TaW2MoN4 (space group P3m1)
functional: DFT (PBE)
volume: 10 Å³/atom

S-phase MgCuAl2 (001), 3.5 Å thick layer
functional: DFT (PBEsol)
surface energy: 1.6 J/m2

ordered Hf0.5Zr0.5O2 (010) (space group Pc), 10.6 Å thick layer
functional: DFT (PBE)
electron affinity: 3.1 eV

C15 ZrV2, Hf atom occupying a Zr lattice site, 25% Hf-doped
functional: DFT (PBE)
density of states within about 0.4 eV of the Fermi level: 1.710 states/eV per atom

ordered Sn0.5Si2.5C (010) (space group Cm), 7.1 Å thick layer
functional: DFT (PBE)
density of states within about 0.2 eV of the Fermi level: 0.212 states/eV per atom

Nb (space group Im-3m), (111) surface, 9.4 Å film
functional: DFT (PBEsol)
surface energy: 2.7 J/m2
lab value: Nb (Im-3m): mean surface energy = 2.1 J/m² (high temperature, near melting point)

ZrSn3Se7S (space group Cm)
functional: DFT-LDA
energy of mixing from ZrSn3Se8 and ZrSn3S8 in the P-3m1 structure: -3.396 meV/atom

NiFe (11-20) (space group P-6m2), 8.6 Å thick layer
functional: DFT-LDA
computed band gap: 0.0 eV

BC2N (space group Pmm2), neutral B vacancy, 32 atoms/cell
functional: DFT (PBE)
remark: doubtful: the moment doesn't fit the electron count, so bands are partly filled on this k-mesh
computed widest gap near the Fermi level: 0.903 eV
computed gap between filled and empty levels: 0.000 eV
lab value: undoped BC2N (phase not stated): band gap = 2.0 eV

Ga2S2Se (space group Cc)
functional: rev-vdW-DF2
remark: doubtful: it includes the strain energy of another functional's geometry
formation energy: -0.7 eV/atom

ordered Hf0.5Ti0.5W2 (space group F-43m), Nb atom occupying a W lattice site, 6.25% Nb-doped
functional: RPBE
density of states within about 0.4 eV of the Fermi level: 0.517 states/eV per atom

WMoS2Se2 (space group P3m1), neutral S vacancy (site 1 of 4), 36-atom cell, from the pure elements
functional: DFT-LDA
remark: doubtful: it includes the strain energy of another functional's geometry
formation energy: 3.5 eV

HfTaSi (110) (space group Fmmm), 6.7 Å thick layer
functional: WC
remark: doubtful: it includes the strain energy of another functional's geometry
surface energy: 2.7 J/m2

cesium lead bromide (CsPbBr3) (space group I4/mcm), (100) slab, 12.2 Å thick layer
functional: DFT (PBEsol)
electron affinity: 3.6 eV

KHgSb (space group P6_3/mmc), neutral K vacancy, 24-atom supercell, referenced to the pure elements
functional: DFT (PBEsol)
remark: doubtful
formation energy: 2.2 eV

BiSbI6 (space group R3)
functional: PET-OMat-S+D3(BJ) (machine-learned potential)
remark: without LO-TO splitting
highest zone-center phonon: 152 cm-1

CoNiSi2 (space group Pmn21), neutral Si-on-Co antisite, under -1.5% of biaxial strain in the (100) plane (on the ordered crystal's own axes), 32-atom cell
functional: DFT (PBEsol)
density of states within about 0.4 eV of the Fermi level: 0.314 states/eV per atom

CoAl2 (11-20) (space group P-3m1), 5.5 Å thick layer
functional: MEAM (force field)
surface energy: 1.5 J/m2

GeSi8C3 (space group P3m1)
functional: GFN1-xTB (tight binding)
density of states within about 0.4 eV of the Fermi level: 0.139 states/eV per atom

TaW (010) (space group Cmmm), 11.5 Å thick layer
functional: PET-MAD-S 1.6 (machine-learned potential)
surface energy: 2.9 J/m2

LiMg2Sn (space group Cm)
functional: DFT (PBE)
density of states within about 0.2 eV of the Fermi level: 0.329 states/eV per atom
mean Fermi velocity: 9.018 10⁵ m/s

NiAs-type chromium monotelluride (11-20) (space group P6_3/mmc), 6.0 Å thick layer
functional: SevenNet-0 (machine-learned potential)
surface energy: 0.5 J/m2

Ga10Al2SiAs11 (space group R3)
functional: DFT (PBE)
lattice constant a: 6.986 Å
lattice constant c: 40.20 Å

WSSe (space group R3m), 2D slab, number of layers: 2
functional: PET-OMat-S+D3(BJ) (machine-learned potential)
cleavage energy: 0.6 J/m2